1. wurtzite GaN [P63mc], Ca on Ga's site next to interstitial F, charge -1, spin 1/2, about C1 symmetry, nucleus: Ga with 4 N at 1.93 to 1.95 Å, 4.5 Å from the atom with the most spin: HSE (remark: the isotropic part lacks core polarization) gallium-69 contact hyperfine constant 15.0 MHz, ⁶⁹Ga anisotropic hyperfine parameter b (A∥ = a + 2b) 5.46 MHz